1. AlInN₂ in Pna2₁: r²SCAN largest linear electro-optic coefficient 1.52 pm/V, max. electro-optic FOM (n³r) 20.4 pm/V, largest n³r divided by the dielectric constant along the field 1.82 pm/V